First-principles data

Cl-doped InAs (F-43m, 6.25% of As sites substituted, 1.1×10²¹ cm⁻³), periodic array of neutral dopants, at the undoped r2SCAN+rVV10 lattice, site symmetry mm2 by DFT (r2SCAN) (remark: not checked against measurements; the host is distorted throughout the cell) => linear lattice dilation per unit dopant density -0.75 Å^3, calculated change in Eg due only to the lattice strain from the dopants 0.014 eV